In2SnS (space group I-42d) (-1.5% biaxial strain in the (001) plane) was studied in DFT-PBEsol, where its energy difference ΔE with respect to the unstrained lattice equals 2.112 meV/atom and its avg. in-plane stress (+ = tension) equals -0.751 GPa. 4H-zinc sulphide (space group P6₃mc, #186) (-2.4% uniaxial strain along [11-20]) was studied in DFT-PBEsol, where its energy difference ΔE with respect to the unstrained lattice equals 3.381 meV/atom and its uniaxial normal stress (compression negative) equals -2.358 GPa. Zn₇S₃Te₄ (space group Imm2, #44) (+1.5% shear strain between [001] and [100]) was studied in DFT-r2SCAN, where its energy difference ΔE with respect to the unstrained lattice equals 0.655 meV/atom and its shear stress equals 0.573 GPa. Within SevenNet-0 (machine-learned potential), AlBN₂ (space group R3m, #160) (+0.75% shear strain between [1-100] and [0001]) is found to have an energy difference ΔE with respect to the unstrained lattice of 0.141 meV/atom and a shear stress of 0.723 GPa. Within LAK, AGSe (space group P4̄m2, #115) (+0.8% uniaxial strain along [110]) is found to have an energy difference ΔE with respect to the unstrained lattice of 0.105 meV/atom and a uniaxial normal stress (compression negative) of 0.142 GPa. 3C-silicon carbide (space group F4̄3m, #216) (+2.25% shear strain between [110] and [001]) was studied in PET-OMat-S (machine-learned potential), where its energy difference ΔE with respect to the unstrained lattice equals 3.884 meV/atom and its shear stress equals 5.271 GPa. Within SevenNet-l3i5 (machine-learned potential), ilmenite sodium niobate (+2% biaxial strain in the (0001) plane, other dimensions held) is found to have an energy difference ΔE with respect to the unstrained lattice of 8.964 meV/atom and an avg. in-plane stress (+ = tension) of 5.143 GPa. Within PET-MAD-S 1.6 (machine-learned potential), TiPd₂ (space group I4/mmm, #139) (-3% uniaxial strain along [001], other dimensions held) is found to have an energy difference ΔE with respect to the unstrained lattice of 10.73 meV/atom and a uniaxial normal stress (compression negative) of -7.949 GPa.